Computed values

crystal	space group	theory	remark	energy of mixing from CsK2Br3 and CsK2I3 in the I4/mmm structure [meV/atom]
orthorhombic CsK2I2Br	Cmmm, orthorhombic	AM05	doubtful: it includes the strain energy of another functional's geometry	15.44
orthorhombic Cs2K4I5Br	Amm2, orthorhombic	HSE06	-	8.504